DFT results

Crystal; Space group; System; Functional; Ordering energy by a learned potential [meV per atom]
BeLi₂Si; R3̄m, rhombohedral; pair: Be Si; a learned potential, in random cells that it relaxed and DFT didn't; 126